Computed values

compound, space group, functional, result
Ti3MoWAl, I4/mmm, r2SCAN, density 7.768 g/cm³; mean distance to the nearest neighbour 2.712 Å; lattice constant a 4.565 Å; lattice constant c 18.48 Å; mean distance from Mo to its 14 nearest neighbours 2.924 Å; mean distance from W to its 14 nearest neighbours 2.924 Å
Sc2O2ClI, P4mm, r2SCAN, density 4.087 g/cm³; mean distance to the nearest neighbour 2.425 Å; lattice constant a 3.654 Å; lattice constant c 8.651 Å; mean distance from the Sc site to its 4 nearest neighbours 2.091 Å